Compound; Space group; Functional; Total energy with respect to the R3m structure [meV per atom]
HgS; P42/mnm; PET-OMAD-S (machine-learned potential); 26.95
hexagonal SnC; P-6m2; PET-MAD-S 1.6 (machine-learned potential); 893.1